Formula; Space group; System; Theory; Remark; ⁹¹Zr hyperfine interaction tensor eigenvalue closest to zero [MHz]; Intermediate-magnitude principal value of the ⁹¹Zr hyperfine tensor [MHz]; ⁹¹Zr principal hyperfine coupling constant of largest magnitude [MHz]
monoclinic ZrO2; P21/c; Ta on Zr's site next to interstitial H, charge +1, spin 1/2, about C1 symmetry, nucleus: Zr with 7 O at 2.05 to 2.26 Å, 3.54 Å from the atom with the most spin; hybrid DFT (HSE06); "hardly checked against measurements for such a metal; this charge is never the stable one; the isotropic part is numerically unsure by about 3 MHz; the isotropic part lacks core polarization"; -5.91; -7.20; -7.75